First-principles data

crystal; symmetry; case; functional; calculated direct band gap [eV]
In2Si2O7; C2/m; (110) surface, 10.4 Å film; DFT (PBEsol); 2.516